Computed values

Formula	Space group	System	Functional	Result
Co2HfSnO6	Pmn2_1	-	r²SCAN+U+rVV10	formation energy -2.21 eV/atom
WRe2Os2C2	P63/mmc	(10-10) surface	r2SCAN	surface energy 3.62 J/m2